{"compound": "GaIn2PAs2", "space_group": "Imm2", "method": "PET-OMat-S (machine-learned potential)", "longitudinal sound velocity v_l (polycrystalline) [km s⁻¹]": 4.357, "isotropic aggregate V_S [km s⁻¹]": 2.459, "Debye temperature Θ_D from the average sound velocity [K]": 273.2}
{"compound": "AgCuAl3", "space_group": "P3m1", "method": "EAM (force field)", "lowest ω_opt(Γ) (< 0 if imaginary) [1/cm]": 83.81}
{"compound": "Au (gold)", "system": "thin film exposing the (111) face, ca. 12 Å thick, outermost gold exchanged for aluminum", "method": "LDA", "DOS within ~0.2 eV of E_F [states/eV per atom]": 0.424}
{"compound": "WSSe", "space_group": "Imm2", "system": "isolated sheet, number of layers: 1", "method": "PET-OMAD-S+D3(BJ) (machine-learned potential)", "cleavage energy [J/m2]": 0.90}
{"compound": "RbCs2", "space_group": "Fmmm", "system": "neutral rubidium vacancy, supercell of 27 atoms", "method": "GGA-PBEsol", "DOS within ~0.4 eV of E_F [states/eV per atom]": 1.086}
{"compound": "Sn4ZnMgO10", "space_group": "Amm2", "system": "indium substituting for tin (site 1 of 2), 1 out of 12", "method": "PBE+D3(BJ)", "remark": "doubtful: it includes the strain energy of another functional's geometry", "substitution energy [eV]": 1.73}
{"compound": "GaN", "space_group": "Cmc21", "system": "C substituting for N, under +1.5% of biaxial strain in the (11-20) plane, 1 in 16", "method": "GGA-PBE", "substitution energy [eV]": 3.29}
{"compound": "ZrHfSiGeO8", "space_group": "I-4m2", "method": "LDA", "mean atomic volume [Å³ per atom]": 11.0}
{"compound": "CdSe (cadmium(II) selenide)", "space_group": "Fm-3m", "method": "PW91", "remark": "doubtful", "DOS within ~0.2 eV of E_F [states/eV per atom]": 0.189}
{"compound": "CaPbZrHfO6", "space_group": "R3m", "method": "MACE-MPA-0 (machine-learned potential)", "ΔH_f [eV/atom]": -3.01}
{"compound": "Ga2AlAs3", "space_group": "Cc", "method": "r²SCAN", "electron effective mass [m₀]": 0.17}
{"compound": "Pb2SeS", "system": "isolated sheet", "method": "LDA", "ionization energy [eV]": 4.71}